{"compound": "orthorhombic In4PAs2Sb", "space_group": "#38", "system": "Sb_{P} (q = 0), 32-atom cell, chemical potentials of the pure elements", "method": "DFT (PBEsol)", "remark": "doubtful: it includes the strain energy of another functional's geometry", "formation energy [eV]": -0.08}
{"compound": "chalcopyrite InLiTe2", "system": "V_{In} (q = 0), 32-atom cell, chemical potentials of the pure elements", "method": "DFT-LDA", "remark": "doubtful: it includes the strain energy of another functional's geometry", "formation energy [eV]": 2.96}
{"compound": "Li2TaNbO6", "space_group": "R3", "system": "neutral Nb vacancy, 40-atom cell, from the pure elements", "method": "DFT (PBEsol)", "remark": "doubtful: it includes the strain energy of another functional's geometry", "formation energy [eV]": 17.69}
{"compound": "GaAs", "system": "V_{As} (q = 0), 32-atom host supercell, Ga-rich regime", "method": "DFT (PBEsol)", "formation energy [eV]": 2.68}
{"compound": "rocksalt PbS", "system": "S_{i} (q = 0), 32-atom host supercell, Pb-rich regime", "method": "DFT (PBEsol)", "formation energy [eV]": 2.99}
{"compound": "tetragonal Al9WTi2", "space_group": "#123", "system": "W_{Al} (q = 0) (site 3 of 4), 24-atom cell, chemical potentials of the pure elements", "method": "DFT (PBEsol)", "formation energy [eV]": 0.34}
{"compound": "Ta2NbSi6", "space_group": "C222", "system": "neutral Nb vacancy, 36-atom cell, from the pure elements", "method": "r²SCAN+rVV10", "remark": "doubtful: it includes the strain energy of another functional's geometry", "formation energy [eV]": 4.18}
{"compound": "tetragonal Ga3Fe", "space_group": "#136", "system": "V_{Fe} (q = 0), 32-atom host supercell, Ga-rich regime", "method": "DFT (PBE)", "formation energy [eV]": 1.11}
{"compound": "trigonal MoWP2Cl2", "space_group": "#156", "system": "V_{W} (q = 0), 24-atom cell, chemical potentials of the pure elements", "method": "PBE+D3(BJ)", "formation energy [eV]": 2.13}
{"compound": "cubic Laves phase Ni2Zr", "system": "Ni_{Zr} (q = 0), 24-atom host supercell, Ni-rich regime", "method": "MACE-MPA-0 (machine-learned potential)", "formation energy [eV]": -1.40}
{"compound": "wurtzite AlAs", "space_group": "P63mc", "system": "neutral Al-on-As antisite, 72-atom cell, Al-rich", "method": "MACE-MPA-0 (machine-learned potential)", "formation energy [eV]": 1.54}
{"compound": "CoAl2O4", "space_group": "Fd-3m", "system": "neutral Co-on-Al antisite, 28-atom cell, from the pure elements", "method": "AM05", "remark": "doubtful: it includes the strain energy of another functional's geometry", "formation energy [eV]": 4.66}
{"compound": "NaPt3B", "space_group": "P6/mmm", "system": "neutral Na vacancy (14-fold site), 30-atom cell, from the pure elements", "method": "DFT (PBEsol)", "formation energy [eV]": 1.62}
{"compound": "Co3Sn2S2", "space_group": "R-3m", "system": "neutral Co vacancy, 28-atom cell, from the pure elements", "method": "SevenNet-l3i5 (machine-learned potential)", "formation energy [eV]": 0.25}
{"compound": "rhombohedral ordered Ge0.125Si0.875", "space_group": "#146", "system": "V_{Ge} (q = 0), 32-atom host supercell, Si-rich regime", "method": "DFT (PBEsol)", "formation energy [eV]": 2.61}
{"compound": "rhombohedral AlGaPSb", "space_group": "#160", "system": "V_{P} (q = 0), 28-atom cell, chemical potentials of the pure elements", "method": "DFT-LDA", "formation energy [eV]": 2.81}